When sodium strontium cadmium chloride (Na2SrCdCl6) in Fm-3m is calculated with HSE06, the theoretical smallest direct gap is 4.951 eV.
When Al4InNPAs3 in Cm is calculated with BLYP, the theoretical smallest direct gap is 0.821 eV.
We ran r2SCAN on B5Bi2As2Sb in R3m (+2% biaxial strain in the (0001) plane) and found that its theoretical smallest direct gap is 0.265 eV.
We ran HSE06 on palmierite-type Ba3Nb2O8 (-1% biaxial strain in the (10-10) plane) and found that its theoretical smallest direct gap is 6.259 eV.
We ran HSE06+D3(BJ) on alpha-NSe (at 1 GPa) and found that its theoretical smallest direct gap is 2.815 eV.
When YAlO2S in P4mm (on the lattice of BiAlO2S) is calculated with HISS, the theoretical smallest direct gap is 5.152 eV.
We ran HISS on lithium oxide (Li2O) in Pnma (-1% uniaxial strain along [010]) and found that its theoretical smallest direct gap is 8.712 eV.
We ran DD-RSH-CAM on La2O2Se in I4/mmm (+0.5% biaxial strain in the (001) plane) and found that its theoretical smallest direct gap is 3.943 eV.
When copper aluminum selenide (CuAlSe2) in R3m is calculated with HSE06+D3(BJ) (remark: doubtful), the theoretical smallest direct gap is 0.275 eV. As measured, CuAlSe2 (I-42d) has a band gap of 2.7 eV.
We ran PBEsol on ordered AlP0.75As0.25 in R3m (at 4 GPa) and found that its theoretical smallest direct gap is 2.054 eV.
We ran r2SCAN on BeZnS2 in R3m (+1.6% biaxial strain in the (0001) plane) and found that its theoretical smallest direct gap is 3.829 eV.
We ran r²SCAN0 on In3AlAs2Sb2 in Pmm2 (+3% uniaxial strain along [010]) and found that its theoretical smallest direct gap is 1.284 eV.
We ran PBEsol+D3 on Li2CdGeSe2Te2 in Fmm2 and found that its theoretical smallest direct gap is 0.544 eV.
We ran GW (G0W0 from r²SCAN) on calcium bismuth hafnium oxide (CaBi2HfO6) in R3 (-1.2% biaxial strain in the (0001) plane) and found that its theoretical smallest direct gap is 4.547 eV.
When CaTlO6I in P312 is calculated with CAM-B3LYP, the theoretical smallest direct gap is 6.378 eV.
We ran r2SCAN on CdZn4Se4Te in R3m (at 1.5 GPa) and found that its theoretical smallest direct gap is 0.271 eV.
We ran r2SCAN on scandium sulfide (Sc2S3) in R-3 and found that its theoretical smallest direct gap is 2.111 eV. As measured, Sc2S3 (Fddd) has a band gap of 2.8 eV.
When ordered Cd0.5Zn0.5S in P3m1 is calculated with GW (G0W0 from HSE06), the theoretical smallest direct gap is 2.925 eV.
When NaHS in I4/m (+2.4% biaxial strain in the (001) plane) is calculated with PBEsol+D3, the theoretical smallest direct gap is 2.899 eV.
We ran HSE06 on gold copper chloride (AuCuCl6) in R-3 (remark: doubtful) and found that its theoretical smallest direct gap is 0.711 eV.
When rock-salt SrSe in Fm-3m is calculated with B3PW91, the theoretical smallest direct gap is 4.312 eV. As measured, it has a smallest direct gap of 4.47 eV (NaCl structure, 2 K, at X).
We ran HSE06 on Ga7P3As3Sb in R3m (-1.2% uniaxial strain along [0001]) and found that its theoretical smallest direct gap is 0.633 eV.
We ran PBEsol on ordered Mg0.5Zn0.5Te in R3m (+0.75% biaxial strain in the (0001) plane) and found that its theoretical smallest direct gap is 1.271 eV.
We ran HISS on alpha-SnS in Pnma and found that its theoretical smallest direct gap is 1.968 eV. In experiments on SnS (Pnma), the smallest direct gap is 1.3 eV (orthorhombic, bulk).
We ran DD-PBE0 on Mg4Sn3GeN8 in P1 and found that its theoretical smallest direct gap is 2.921 eV.
When In2BiSbO8 in Immm is calculated with HISS+SOC, the theoretical smallest direct gap is 2.821 eV and the hole mass (harmonic mean over directions) is 1.483 m_e.
When marcasite FeS2 in Pnnm (+1.5% biaxial strain in the (001) plane, other dimensions held) is calculated with HSE06, the theoretical smallest direct gap is 3.024 eV.
We ran DD-r²SCANH on Ga3AlPAs3 in R3m (-1.2% biaxial strain in the (11-20) plane) and found that its theoretical smallest direct gap is 1.942 eV.
When cesium calcium iodide (Cs2CaI4) in I4/mmm (+1.6% biaxial strain in the (001) plane) is calculated with TASK, the theoretical smallest direct gap is 5.465 eV.
When calcium silver selenide (CaAg2Se2) in P-3m1 is calculated with r2SCAN, the theoretical smallest direct gap is 1.025 eV.
We ran MN12-SX on LiZrRuBi intermetallic in F-43m and found that its theoretical smallest direct gap is 1.665 eV.
When cesium sodium mercury sulfide (CsNaHgS2) in I-4m2 is calculated with HSE06, the theoretical smallest direct gap is 1.821 eV.